DFT results

Task: estimate the B2GP-PLYP-D3(BJ)//ωB97X-D3(BJ) result for gaseous SiMe(OEt)2 (name: diethoxo(methyl)silicon) (remark: not checked against measurements).
Answer: vertical IP 7.21 eV, adiabatic IP 5.68 eV, vertical electron affinity (VEA) 0.36 eV, adiabatic electron affinity (AEA) 1.06 eV and negative-ion vertical detachment energy 1.85 eV

Q: What does r²SCAN give for a single silicon atom adsorbed on the Si-terminated (111) facet of TiSi2 in the C54 structure (ideal cut, with a the shortest axis and c the longest) (remark: not checked against measurements; another, rearranged cut of this plane is lower; the path runs obliquely to this direction)?
A: The jump attempt frequency across [-110] in Vineyard's harmonic transition state theory is 9.1 THz and the TS imaginary frequency, magnitude, across [-110] is 2.2 THz.

Task: estimate the harmonic transition-state theory on rev-vdW-DF2 result for Ru(CH3C(O)CHC(CH2)O)* → Ru* + CH3C(O)CHC(CH2)O* on Ru(10-15) (remark: this method missed its lab check on barriers; no saddle, and the path may rise further).
Answer: 200 °C forward rate constant, log10(k/s⁻¹) 2.3, 300 °C forward rate constant, log10(k/s⁻¹) 4.3, 400 °C forward rate constant, log10(k/s⁻¹) 5.6 and lg(k_rev/s⁻¹) at 300 °C, site-normalised, unit coverages 6.6

Q: What does G0W0 from r2SCAN + r2SCAN relaxation energies give for the Cu interstitial (Cu(i)) in rhombohedral yttrium oxide fluoride [R-3m] (remark: a lower state may be missing; less sure for a partly filled d or f shell; an unsure finite-size correction; the carriers may be the host's own; a charge may not be stable; the host's gap may be too narrow; not converged with the cell's size; not checked against measurements)?
A: The ε(3+/2+) − Ev is 0.77 eV.

Task: estimate the PBEsol on HSE06 geometries result for Al on Si's site next to interstitial Co in diamond cubic Si [Fd-3m] (charge 0, spin 1, about C3v symmetry).
Answer: total spin population on the Al atoms 0.10 electrons, total spin population on the Co atoms 1.29 electrons and total spin population on the Si atoms 0.61 electrons

Task: estimate the PBE0-D4//rev-vdW-DF2 result for bulk solid SiH3I (molecular crystal, space group P21/c, Z = 4 in the primitive cell) (remark: the same calculation in rev-vdW-DF2 missed its lab check on differences between like compounds).
Answer: electronic energy change on sublimation (no vibrational terms) 49.7 kJ mol⁻¹, sublimation enthalpy ΔH_sub at 298 K 45.0 kJ mol⁻¹ and van der Waals (D4) contribution to the static-lattice sublimation energy 46.5 kJ mol⁻¹

Q: What does r2SCAN+rVV10 give for wurtzite ZnO with Be on 8.33% of the cation sites ((0001) film at +1% biaxial strain, one quasi-random Zn44Be4O48 cell)?
A: The mean Born effective charge of zinc at right angles to the c axis is 2.08 e, the average cc component of the Born effective charge tensor of Zn is 2.12 e, the mean Born effective charge of beryllium at right angles to the c axis is 1.98 e, the average cc component of the Born effective charge tensor of Be is 1.98 e, the mean Born effective charge of oxygen at right angles to the c axis is -2.07 e and the average cc component of the Born effective charge tensor of O is -2.11 e.

Task: estimate the RPBE//rev-vdW-DF2 result for CO* on N/Ti-terminated TiN(100) (surface cell area 1.07 nm²) (remark: not checked against measurements; a forced packing, past saturation).
Answer: average chemisorption or physisorption energy per adsorbate at 12.1 per nm², negative if bound -0.07 eV and average chemisorption or physisorption energy per adsorbate at 13.0 per nm², negative if bound 0.10 eV